Crystal & Case & Theory & Remark & Stretched C-H bond length in the TS geometry (bond breaking) [Å] & Magnitude of the TS imaginary frequency with the slab atoms held fixed [cm-1] & net Bader charge of the adsorbate at the transition state [e] & ZPE(TS) − ZPE(reactant state) [eV] \\
\hline
Rh(CH₂CHCH₂)₃* dissociation to Rh(CH₂CHCH₂)₂(CH₂CHCH)* + H* on O/Rh(211) with 7.9 O atoms/nm² & simulation cell of 1.78 nm² in the surface plane & rev-vdW-DF2 & - & 1.48 & 730 & 0.28 & -0.16 \\
reaction Co(Me-amd)2* → Co(CH3NC(CH2)NCH3)(Me-amd)* + H* on Si-terminated CoSi2(111) precovered with 2.0 Me-amd per nm² & 1.49 nm² cell, Me-amd: N,N'-dimethylacetamidinate & rev-vdW-DF2 & the layer rearranges into a higher form than its reference, and a lower one may exist & 1.40 & 982 & -2.05 & -0.22 \\
(CH₃)₃CNH₂(ads) → CH₃C(CH₂)(CH₃)NH₂(ads) + H(ads) on acetylacetonate-covered Ir(111) (3.1 ligands/nm²) & 1.61 nm² cell, acac: acetylacetonate & rev-vdW-DF2 & the layer has a lower arrangement that the search missed; the layer rearranges into a higher form than its reference, and a lower one may exist; the search may have missed a lower arrangement of the layer & 1.50 & 867 & 0.24 & -0.14 \\
reaction Ru(Me-amd)2(CO)2* → Ru(CH3NC(CH3)NCH2)(Me-amd)(CO)2* + H* on Ru(0001) precovered with 1.3 Me-amd per nm² & 1.59 nm² cell, Me-amd: N,N'-dimethylacetamidinate & rev-vdW-DF2 & the search may have missed a lower arrangement of the layer & 1.45 & 857 & -1.22 & -0.13 \\